Relaxed structures from a DFT study of interstitial H near the interface of monoclinic ZrO2(001) on amorphous SiO2

They can include metastable forms and reference structures, such as a clean host or a free molecule. Learned potentials proposed many of the starting structures, and made any amorphous part.

A periodic cell (HO178Si39Zr50, charge +1), relaxed in r2SCAN:
268
Lattice="11.5549 0 0 0.1303 11.6515 0 0 0 26.6745" pbc="T T T"
O 0.558 4.132 0.044
O 10.602 1.866 0.092
O 2.912 8.722 0.083
O 8.031 8.935 0.104
O 3.486 11.427 0.069
O 1.2 6.816 0.207
O 6.202 4.205 0.299
O 2.802 2.304 0.493
O 0.609 9.395 0.488
O 7.516 0.292 0.597
O 9.757 5.359 0.552
Zr 5.748 11.504 0.641
O 5.503 7.08 0.76
Zr 3.573 6.837 0.964
Zr 10.096 9.095 0.972
Zr 0.805 2.267 1.228
Zr 7.824 4.545 1.218
Zr 9.203 0.806 1.381
Zr 4.765 3.225 1.375
Zr 2.438 10.192 1.543
Zr 0.153 5.646 1.583
Zr 6.881 8.07 1.661
O 1.211 0.332 1.788
O 8.383 2.733 1.807
O 3.656 4.942 1.771
O 5.92 9.832 1.895
O 10.758 7.442 2.034
O 5.506 1.48 2.361
O 10.208 10.8 2.408
O 7.809 6.231 2.467
O 0.919 3.827 2.554
O 3.317 8.454 2.582
O 8.699 8.745 2.734
O 10.908 1.773 2.754
O 6.35 4.064 2.832
O 1.727 6.337 2.839
O 3.892 11.064 2.802
O 3.545 2.881 3.234
O 10.415 5.178 3.249
O 8.184 0.572 3.274
O 1.25 9.828 3.281
O 5.924 7.657 3.497
Zr 0.219 0.02 3.673
Zr 7.206 2.33 3.69
Zr 2.65 4.667 3.727
Zr 9.586 7.045 3.729
Zr 4.882 9.445 3.766
Zr 4.006 1.083 4.026
Zr 1.789 8.022 4.14
Zr 8.746 10.41 4.091
Zr 10.944 3.401 4.16
Zr 6.377 5.758 4.168
O 1.955 0.799 4.443
O 8.931 3.063 4.54
O 4.37 5.431 4.512
O 6.721 10.11 4.495
O 11.33 7.614 4.616
O 5.897 1.356 5.04
O 1.302 3.682 5.131
O 8.28 5.995 5.143
O 10.622 10.656 5.067
O 3.667 8.34 5.191
O 11.244 1.491 5.373
O 6.667 3.84 5.415
O 9.039 8.465 5.418
O 4.429 10.823 5.401
O 2.093 6.137 5.462
O 3.614 2.109 5.928
O 8.342 11.445 5.932
O 10.572 4.454 5.989
O 1.374 9.075 5.962
O 6.004 6.696 6.07
Zr 1.6 1.767 6.32
Zr 6.347 11.065 6.325
Zr 8.552 4.099 6.385
Zr 3.964 6.432 6.412
Zr 10.942 8.7 6.393
Zr 9.975 0.432 6.726
Zr 5.353 2.821 6.706
Zr 0.765 5.123 6.815
Zr 7.77 7.41 6.804
Zr 3.128 9.75 6.78
O 2.169 11.554 7.086
O 9.059 2.274 7.191
O 4.417 4.622 7.203
O 6.804 9.219 7.17
O 11.409 6.934 7.309
O 6.228 1.109 7.66
O 10.948 10.387 7.682
O 1.651 3.416 7.76
O 8.626 5.726 7.823
O 4.026 8.04 7.827
O 0.1 1.311 8
O 7.078 3.669 8.045
O 4.849 10.609 8.023
O 2.457 5.994 8.117
O 9.414 8.27 8.12
O 8.831 0.068 8.551
O 4.287 2.515 8.564
O 2.013 9.388 8.587
O 11.207 4.75 8.676
O 6.669 7.09 8.727
Zr 1.082 11.225 8.934
Zr 7.972 1.905 8.957
Zr 3.326 4.29 9.039
Zr 5.722 8.865 8.975
Zr 10.301 6.578 9.149
Zr 4.724 0.699 9.235
Zr 0.152 2.934 9.418
Zr 9.421 9.939 9.408
Zr 7.148 5.249 9.485
Zr 2.497 7.635 9.514
O 2.719 0.295 9.688
O 7.371 9.609 9.88
O 9.709 2.425 9.954
O 5.135 4.934 9.956
O 0.533 7.154 10.009
O 11.299 10.233 10.241
O 6.621 0.866 10.278
O 2.027 3.214 10.37
O 8.999 5.421 10.481
O 4.444 7.941 10.518
O 0.46 0.996 10.622
O 7.388 3.325 10.6
O 2.878 5.665 10.736
O 5.099 10.502 10.747
O 9.759 7.942 10.844
O 4.356 1.593 11.115
O 2.075 8.891 11.241
O 9.028 11.049 11.22
O 11.322 3.912 11.318
H 4.69 11.236 11.28
Zr 2.318 1.199 11.595
O 6.734 6.176 11.641
Zr 9.277 3.642 11.667
Zr 4.752 5.881 11.774
Zr 11.633 8.259 11.838
Zr 7.167 10.503 11.79
Zr 6.188 2.189 11.85
Zr 10.833 11.624 11.915
Zr 1.55 4.605 12.115
Zr 3.786 9.379 12.087
O 3.137 11.208 12.349
Zr 8.483 7.036 12.513
O 7.643 8.81 12.542
O 5.024 3.84 12.584
O 1.475 6.875 12.689
O 11.07 9.89 12.762
O 9.713 1.649 12.928
O 2.56 2.867 12.924
O 7.273 0.674 12.977
O 7.668 3.078 13.12
O 0.754 0.564 13.21
O 9.428 4.946 13.193
O 4.01 7.66 13.182
O 5.534 10.561 13.229
O 10.58 7.073 13.314
O 3.274 5.349 13.412
Si 4.013 3.062 13.634
O 4.794 1.558 13.664
O 0.459 4.76 13.741
Si 2.698 6.833 13.745
Si 8.307 1.719 13.751
Si 10.667 5.571 14.056
Si 5.063 0.03 14.346
O 1.626 9.815 14.321
O 8.18 6.953 14.498
Si 0.862 11.299 14.536
O 3.916 3.466 15.148
O 3.938 11.101 15.137
O 10.895 11.063 15.091
O 2.269 7.395 15.203
O 8.221 1.694 15.371
O 6.142 0.27 15.505
O 10.49 5.367 15.648
Si 1.627 8.825 15.642
O 9.072 9.168 15.639
O 1.521 0.32 15.797
Si 8.356 7.716 15.899
O 11.638 8.735 16.086
Si 10.449 9.858 16.099
Si 6.912 1.406 16.346
Si 2.938 11.168 16.391
O 6.026 2.764 16.547
O 6.899 7.901 16.545
Si 4.616 3.589 16.588
O 4.755 5.176 16.845
O 2.507 9.631 16.752
O 9.204 6.969 17.089
Si 10.396 5.881 17.182
O 3.449 0.302 17.63
O 3.537 2.965 17.603
O 0.25 6.554 17.609
O 10.311 10.477 17.566
O 4.67 7.746 17.73
O 7.235 0.781 17.797
Si 6.173 8.375 17.892
Si 4.275 6.191 18.025
O 6.394 9.969 17.965
O 10.139 4.742 18.341
O 2.703 6.063 18.297
Si 3.099 1.669 18.447
O 1.522 1.66 18.76
Si 7.093 11.167 18.808
Si 1.249 6.433 18.872
Si 10.147 10.723 19.147
O 5.111 5.691 19.313
O 6.738 7.766 19.297
O 8.546 10.798 19.448
O 10.806 0.424 19.535
O 1.322 7.829 19.663
O 4.01 1.709 19.759
Si 10.843 4.431 19.805
Si 0.405 1.481 19.928
O 0.67 5.281 19.85
O 10.853 9.516 19.971
O 6.005 11.467 19.964
O 11.195 2.886 20.07
Si 6.246 6.479 20.144
O 7.498 5.512 20.411
Si 0.74 9.033 20.543
O 1.846 10.233 20.509
Si 4.859 0.782 20.764
O 9.897 4.86 21.05
O 1.206 1.005 21.278
O 5.865 1.741 21.576
Si 8.418 5.026 21.647
O 5.547 6.862 21.566
O 3.841 11.641 21.631
Si 2.233 11.335 21.651
O 5.291 4.244 22.054
O 0.561 8.585 22.096
O 7.807 3.604 22.207
Si 6.297 3.029 22.428
Si 5.104 5.743 22.649
O 8.381 6.186 22.806
O 1.752 10.695 23.086
O 3.604 5.868 23.175
Si 0.776 9.421 23.463
O 6.092 2.516 23.961
O 6.062 5.881 23.951
O 10.904 9.908 24.029
Si 7.469 6.632 24.085
O 7.228 8.21 24.319
O 10.226 0.71 24.386
O 1.716 4.751 24.406
O 11.364 3.005 24.463
O 8.392 10.484 24.538
O 3.559 1.451 24.63
Si 3.239 5.21 24.617
O 1.363 8.47 24.636
O 10.784 5.52 24.817
Si 4.83 2.458 24.945
Si 9.917 10.865 24.852
O 4.149 3.915 25.001
Si 0.343 4.394 25.108
Si 11.204 1.626 25.246
Si 7.383 9.482 25.328
O 8.213 6.063 25.423
O 1.144 1.063 25.703
O 6.043 10.27 25.747
O 3.478 6.25 25.78
Si 9.777 6.252 25.844
Si 2.776 1.099 26.011
O 10.226 7.766 26.067
Si 1.412 8.296 26.235
O 5.262 1.857 26.408
O 10.065 10.867 26.476

A periodic cell (HO178Si39Zr50, charge +1), relaxed in r2SCAN:
268
Lattice="11.5549 0 0 0.1303 11.6515 0 0 0 26.6745" pbc="T T T"
O 10.599 1.857 0.103
O 0.559 4.124 0.051
O 2.908 8.712 0.091
O 8.025 8.921 0.11
O 3.482 11.419 0.072
O 1.192 6.809 0.209
O 6.207 4.195 0.314
O 2.803 2.296 0.504
O 0.605 9.387 0.494
O 7.51 0.274 0.62
O 9.751 5.35 0.55
Zr 5.741 11.489 0.657
O 5.491 7.065 0.775
Zr 3.56 6.823 0.975
Zr 10.092 9.084 0.979
Zr 0.804 2.255 1.237
Zr 7.829 4.527 1.234
Zr 9.199 0.794 1.396
Zr 4.767 3.213 1.39
Zr 2.434 10.182 1.549
Zr 0.147 5.635 1.588
Zr 6.877 8.05 1.667
O 1.208 0.321 1.796
O 8.38 2.715 1.825
O 3.656 4.926 1.78
O 5.915 9.811 1.901
O 10.751 7.428 2.04
O 5.507 1.467 2.381
O 10.203 10.787 2.418
O 7.807 6.215 2.477
O 0.914 3.815 2.562
O 3.312 8.441 2.589
O 8.693 8.731 2.74
O 10.905 1.759 2.762
O 6.348 4.047 2.847
O 1.728 6.323 2.837
O 3.894 11.053 2.8
O 3.539 2.862 3.246
O 8.185 0.56 3.296
O 10.406 5.162 3.251
O 1.245 9.812 3.282
O 5.925 7.638 3.512
Zr 0.211 0.003 3.68
Zr 7.196 2.312 3.711
Zr 2.646 4.649 3.733
Zr 9.574 7.029 3.735
Zr 4.878 9.425 3.771
Zr 4.001 1.063 4.039
Zr 1.786 8.007 4.143
Zr 8.735 10.392 4.103
Zr 10.937 3.386 4.168
Zr 6.37 5.736 4.181
O 1.95 0.775 4.455
O 8.925 3.052 4.548
O 4.363 5.411 4.524
O 6.713 10.099 4.499
O 11.325 7.59 4.62
O 5.891 1.325 5.069
O 1.298 3.663 5.138
O 10.616 10.638 5.076
O 8.27 5.975 5.153
O 3.663 8.312 5.197
O 11.237 1.475 5.376
O 6.653 3.802 5.433
O 9.029 8.444 5.418
O 4.415 10.801 5.395
O 2.088 6.117 5.464
O 3.607 2.084 5.942
O 10.567 4.435 6.001
O 1.366 9.066 5.954
O 8.334 11.414 5.955
O 5.997 6.655 6.094
Zr 1.595 1.745 6.327
Zr 6.33 11.045 6.338
Zr 8.537 4.086 6.393
Zr 3.96 6.402 6.425
Zr 10.936 8.681 6.386
Zr 9.966 0.42 6.731
Zr 5.347 2.764 6.747
Zr 0.764 5.109 6.814
Zr 7.755 7.398 6.821
Zr 3.127 9.726 6.781
O 2.167 11.537 7.108
O 9.046 2.26 7.197
O 4.405 4.57 7.219
O 6.773 9.194 7.163
O 11.423 6.922 7.313
O 6.231 1.061 7.711
O 10.948 10.368 7.692
O 1.639 3.398 7.769
O 8.626 5.707 7.832
O 4.021 8.022 7.829
O 0.095 1.295 7.995
O 4.816 10.596 8.005
O 7.067 3.647 8.057
O 2.465 5.965 8.114
O 9.424 8.25 8.098
O 8.864 0.078 8.567
O 4.273 2.432 8.609
O 1.998 9.357 8.576
O 11.209 4.753 8.688
O 6.683 7.075 8.757
Zr 1.071 11.192 8.928
Zr 7.953 1.883 8.962
Zr 3.333 4.234 9.035
Zr 5.71 8.875 9.004
Zr 10.3 6.577 9.146
Zr 4.712 0.594 9.34
Zr 0.11 2.926 9.401
Zr 9.442 9.917 9.392
Zr 7.144 5.24 9.491
Zr 2.496 7.601 9.496
O 2.683 0.242 9.764
O 7.446 9.598 9.793
O 9.688 2.455 9.945
O 5.13 4.888 9.957
O 0.538 7.164 10.014
O 6.605 0.829 10.323
O 11.323 10.197 10.273
O 2.006 3.146 10.38
O 9.002 5.424 10.49
O 4.416 7.793 10.494
O 0.391 1 10.593
O 7.378 3.3 10.614
O 5.166 10.277 10.612
O 2.847 5.597 10.719
O 9.764 7.962 10.824
O 4.323 1.582 11.181
O 2.128 8.979 11.23
O 9.015 11.048 11.194
O 11.328 3.889 11.338
Zr 2.206 1.302 11.534
O 6.732 6.142 11.64
Zr 9.271 3.657 11.679
Zr 4.744 5.873 11.748
Zr 7.112 10.525 11.685
Zr 0.095 8.31 11.814
Zr 6.181 2.193 11.874
Zr 10.789 11.61 11.914
Zr 3.902 9.373 11.966
Zr 1.545 4.626 12.13
H 3.98 0.047 12.321
O 7.551 8.802 12.441
O 3.224 11.307 12.427
Zr 8.473 7.074 12.478
O 5.014 3.815 12.617
O 1.499 6.936 12.649
O 11.032 9.901 12.793
O 9.718 1.641 12.936
O 2.546 2.875 12.945
O 7.272 0.671 12.981
O 0.792 0.56 13.137
O 7.674 3.078 13.132
O 4.054 7.697 13.128
O 9.425 4.968 13.198
O 5.52 10.598 13.182
O 10.581 7.105 13.269
O 3.277 5.397 13.389
O 4.791 1.53 13.739
Si 4.006 3.03 13.658
O 0.465 4.831 13.745
Si 2.727 6.894 13.7
Si 8.309 1.713 13.755
Si 10.658 5.626 14.045
O 1.653 9.858 14.294
Si 5.254 11.648 14.394
O 8.208 7.034 14.474
Si 0.916 11.343 14.504
O 10.962 11.133 15.101
O 3.89 3.487 15.155
O 2.304 7.448 15.164
O 4.037 11.005 15.198
O 8.242 1.707 15.379
O 6.226 0.226 15.521
O 10.49 5.431 15.641
Si 1.628 8.858 15.606
O 9.076 9.255 15.626
O 1.633 0.391 15.709
Si 8.373 7.791 15.88
O 11.629 8.747 16.011
Si 10.477 9.908 16.075
Si 6.94 1.407 16.356
Si 2.971 11.176 16.385
O 6.014 2.742 16.52
O 6.913 7.954 16.527
Si 4.616 3.591 16.585
O 4.778 5.175 16.846
O 2.449 9.671 16.755
O 9.222 7.048 17.073
Si 10.401 5.946 17.173
O 3.465 0.312 17.63
O 3.547 2.975 17.615
O 0.255 6.614 17.61
O 10.37 10.501 17.557
O 4.682 7.753 17.707
O 7.247 0.802 17.819
Si 6.18 8.391 17.884
Si 4.281 6.2 18.011
O 6.388 9.986 17.979
O 10.14 4.797 18.326
O 2.705 6.077 18.266
Si 3.112 1.674 18.453
O 1.534 1.658 18.761
Si 7.105 11.175 18.819
Si 1.262 6.461 18.864
Si 10.172 10.731 19.137
O 5.099 5.706 19.312
O 6.74 7.767 19.285
O 8.568 10.79 19.427
O 10.811 0.437 19.549
O 1.363 7.845 19.673
O 4.028 1.709 19.762
Si 10.845 4.459 19.785
O 0.674 5.307 19.834
Si 0.412 1.5 19.927
O 11.204 2.911 20.034
O 10.876 9.52 19.956
O 6.03 11.473 19.987
Si 6.241 6.486 20.14
O 7.49 5.514 20.404
Si 0.762 9.047 20.544
O 1.855 10.258 20.514
Si 4.872 0.788 20.776
O 9.895 4.871 21.033
O 1.211 1.032 21.283
O 3.715 0.006 21.642
O 5.874 1.749 21.588
Si 8.418 5.035 21.638
O 5.545 6.867 21.565
Si 2.235 11.358 21.66
O 5.293 4.247 22.058
O 0.573 8.601 22.095
O 7.812 3.616 22.211
Si 6.303 3.038 22.439
Si 5.104 5.747 22.65
O 8.382 6.2 22.791
O 1.748 10.714 23.092
O 3.606 5.866 23.183
Si 0.778 9.433 23.468
O 6.067 5.886 23.948
O 6.1 2.521 23.972
O 10.902 9.908 24.032
Si 7.474 6.638 24.077
O 7.226 8.214 24.318
O 10.223 0.706 24.397
O 1.723 4.732 24.412
O 11.356 3.001 24.473
O 8.389 10.482 24.549
O 3.563 1.45 24.64
Si 3.242 5.203 24.623
O 1.365 8.479 24.639
O 10.794 5.52 24.821
Si 9.914 10.86 24.862
Si 4.837 2.455 24.957
O 4.158 3.913 25.011
Si 0.346 4.387 25.115
Si 11.2 1.623 25.257
Si 7.38 9.478 25.337
O 8.22 6.062 25.409
O 1.143 1.063 25.711
O 3.471 6.243 25.788
Si 9.778 6.247 25.844
O 6.04 10.264 25.757
Si 2.777 1.096 26.018
O 10.226 7.761 26.071
Si 1.408 8.29 26.239
O 5.265 1.849 26.419
O 10.062 10.858 26.485

A periodic cell (HO178Si39Zr50, charge -1), relaxed in r2SCAN:
268
Lattice="11.5549 0 0 0.1303 11.6515 0 0 0 26.6745" pbc="T T T"
O 10.614 1.847 0.102
O 0.554 4.122 0.054
O 2.907 8.712 0.087
O 8.029 8.916 0.109
O 3.492 11.418 0.059
O 1.189 6.806 0.202
O 6.231 4.203 0.299
O 2.8 2.3 0.481
O 9.754 5.356 0.539
O 0.604 9.389 0.492
O 7.514 0.273 0.614
Zr 5.74 11.494 0.694
O 5.49 7.079 0.768
Zr 3.563 6.83 0.999
Zr 10.095 9.083 0.994
Zr 0.813 2.253 1.247
Zr 7.843 4.526 1.24
Zr 9.203 0.788 1.403
Zr 4.788 3.221 1.389
Zr 0.155 5.635 1.601
Zr 2.444 10.182 1.555
Zr 6.886 8.041 1.681
O 1.223 0.322 1.783
O 8.399 2.713 1.81
O 3.676 4.929 1.765
O 5.944 9.812 1.902
O 10.759 7.428 2.03
O 5.519 1.462 2.355
O 10.215 10.779 2.409
O 7.814 6.212 2.473
O 0.927 3.813 2.559
O 3.329 8.441 2.583
O 8.706 8.726 2.739
O 10.919 1.754 2.76
O 6.358 4.04 2.833
O 1.751 6.321 2.825
O 3.924 11.053 2.768
O 3.552 2.864 3.213
O 10.42 5.164 3.24
O 8.198 0.559 3.285
O 1.264 9.815 3.274
O 5.933 7.638 3.507
Zr 0.231 0.008 3.693
Zr 7.223 2.32 3.718
Zr 2.663 4.649 3.744
Zr 9.593 7.035 3.754
Zr 4.897 9.432 3.781
Zr 4.016 1.068 4.03
Zr 8.753 10.392 4.119
Zr 10.961 3.389 4.183
Zr 6.386 5.734 4.197
Zr 1.807 8.008 4.162
O 1.969 0.768 4.434
O 8.949 3.049 4.534
O 4.38 5.404 4.514
O 6.733 10.094 4.492
O 11.345 7.593 4.609
O 5.908 1.339 5.032
O 1.323 3.674 5.127
O 8.293 5.987 5.141
O 10.64 10.651 5.067
O 3.688 8.324 5.191
O 11.272 1.486 5.376
O 6.687 3.815 5.408
O 9.057 8.455 5.414
O 4.437 10.817 5.376
O 2.112 6.129 5.46
O 3.619 2.107 5.881
O 1.386 9.068 5.942
O 8.356 11.422 5.94
O 10.59 4.45 5.979
O 6.015 6.655 6.083
Zr 1.622 1.744 6.344
Zr 8.561 4.093 6.402
Zr 10.958 8.682 6.411
Zr 6.349 11.041 6.352
Zr 3.976 6.4 6.451
Zr 5.36 2.771 6.726
Zr 9.993 0.421 6.752
Zr 0.789 5.106 6.838
Zr 7.773 7.404 6.842
Zr 3.152 9.729 6.799
O 2.196 11.543 7.092
O 9.098 2.281 7.183
O 4.439 4.581 7.206
O 6.8 9.197 7.153
O 11.446 6.923 7.305
O 6.245 1.073 7.656
O 1.653 3.385 7.748
O 10.978 10.365 7.681
O 8.649 5.703 7.812
O 4.04 8.019 7.821
O 0.121 1.282 8.008
O 7.085 3.65 8.032
O 4.846 10.595 7.983
O 2.489 5.941 8.121
O 9.444 8.251 8.096
O 8.89 0.085 8.54
O 4.245 2.416 8.493
O 2.017 9.357 8.556
O 11.22 4.741 8.666
O 6.72 7.078 8.747
Zr 7.996 1.914 8.971
Zr 5.73 8.873 9.037
Zr 1.107 11.196 8.957
Zr 3.359 4.218 9.062
Zr 10.313 6.573 9.16
Zr 4.745 0.626 9.322
Zr 0.143 2.923 9.437
Zr 9.439 9.932 9.421
Zr 7.154 5.226 9.51
Zr 2.529 7.614 9.542
O 2.744 0.213 9.729
O 7.456 9.62 9.793
O 5.14 4.895 9.95
O 9.731 2.403 9.98
O 0.544 7.144 10.01
O 6.679 0.852 10.202
O 11.341 10.21 10.264
O 1.994 3.211 10.359
O 9.018 5.426 10.46
O 4.453 7.782 10.471
O 0.486 0.984 10.624
O 7.413 3.296 10.598
O 5.171 10.283 10.584
O 2.868 5.618 10.739
O 9.775 7.981 10.81
O 4.29 1.826 11
O 2.134 8.926 11.199
O 9.039 11.084 11.184
O 11.316 3.925 11.324
Zr 2.362 1.21 11.588
O 6.747 6.162 11.616
Zr 9.247 3.646 11.69
Zr 7.068 10.651 11.7
Zr 4.75 5.898 11.76
Zr 0.115 8.327 11.8
Zr 10.692 0.003 11.913
Zr 6.15 2.068 11.907
H 5.576 0.333 11.955
Zr 3.916 9.514 12.011
Zr 1.542 4.615 12.118
O 7.544 8.846 12.43
O 3.147 11.258 12.418
Zr 8.44 7.15 12.469
O 5.048 3.838 12.636
O 1.468 6.932 12.661
O 11.065 9.927 12.775
O 2.554 2.892 12.936
O 9.768 1.711 12.958
O 7.407 0.597 13.092
O 7.667 3.044 13.129
O 4.024 7.718 13.099
O 0.729 0.62 13.235
O 9.4 4.978 13.186
O 10.556 7.129 13.279
O 3.271 5.412 13.405
O 5.491 10.4 13.359
Si 4.017 3.06 13.633
O 4.766 1.533 13.684
O 0.443 4.828 13.736
Si 2.719 6.915 13.682
Si 8.357 1.723 13.784
Si 10.64 5.633 14.013
O 1.6 9.892 14.348
Si 5.173 11.636 14.354
O 8.161 7.021 14.483
Si 0.834 11.362 14.553
O 10.867 11.106 15.119
O 3.889 3.473 15.151
O 2.287 7.466 15.157
O 3.917 11.158 15.217
O 8.237 1.736 15.417
O 6.137 0.278 15.504
O 10.469 5.426 15.622
Si 1.606 8.865 15.62
O 9.035 9.215 15.684
O 1.479 0.368 15.842
Si 8.325 7.753 15.889
O 11.61 8.742 16.057
Si 10.436 9.88 16.098
Si 6.903 1.417 16.331
Si 2.885 11.195 16.427
O 6.868 7.92 16.55
O 6.005 2.769 16.56
Si 4.595 3.589 16.579
O 2.447 9.656 16.777
O 4.738 5.175 16.861
O 9.158 6.99 17.09
Si 10.36 5.913 17.151
O 3.516 2.97 17.606
O 0.202 6.595 17.615
O 10.335 10.474 17.587
O 3.378 0.295 17.705
O 4.635 7.756 17.73
O 7.214 0.794 17.798
Si 6.137 8.388 17.889
Si 4.236 6.201 18.015
O 6.354 9.981 17.983
O 10.117 4.756 18.311
O 2.66 6.08 18.274
Si 3.067 1.694 18.466
O 1.49 1.726 18.791
Si 7.068 11.185 18.8
Si 1.212 6.454 18.859
Si 10.129 10.732 19.153
O 5.043 5.714 19.33
O 6.692 7.777 19.302
O 8.524 10.807 19.442
O 10.78 0.439 19.554
O 1.298 7.838 19.673
O 3.983 1.75 19.781
Si 10.807 4.451 19.778
O 0.642 5.29 19.832
Si 0.369 1.508 19.943
O 10.825 9.534 20.004
O 5.987 11.496 19.966
O 11.14 2.906 20.083
Si 6.195 6.492 20.145
O 7.443 5.514 20.398
O 1.82 10.249 20.512
Si 0.719 9.044 20.552
Si 4.837 0.806 20.764
O 9.857 4.9 21.015
O 1.175 1.022 21.291
O 3.686 0.006 21.625
O 5.845 1.757 21.586
Si 8.383 5.05 21.627
O 5.518 6.875 21.578
Si 2.208 11.352 21.654
O 5.275 4.256 22.067
O 0.56 8.588 22.104
O 7.791 3.623 22.198
Si 6.284 3.043 22.437
Si 5.088 5.754 22.666
O 8.352 6.217 22.774
O 1.739 10.704 23.088
O 3.59 5.875 23.196
Si 0.767 9.426 23.474
O 6.099 2.525 23.968
O 6.06 5.893 23.954
O 10.89 9.908 24.022
Si 7.465 6.653 24.079
O 7.212 8.226 24.32
O 10.221 0.704 24.395
O 1.72 4.723 24.416
O 11.356 2.996 24.475
O 8.384 10.483 24.549
O 3.569 1.453 24.63
Si 3.235 5.207 24.64
O 1.36 8.478 24.642
O 10.795 5.517 24.813
Si 9.908 10.86 24.865
Si 4.838 2.458 24.96
O 4.162 3.918 24.999
Si 0.342 4.383 25.123
Si 11.208 1.613 25.258
O 8.23 6.071 25.39
Si 7.373 9.486 25.351
O 1.151 1.041 25.679
O 3.468 6.247 25.797
Si 9.786 6.256 25.839
O 6.036 10.273 25.766
Si 2.779 1.091 26.01
O 10.232 7.77 26.055
Si 1.406 8.289 26.246
O 5.272 1.858 26.415
O 10.064 10.855 26.481
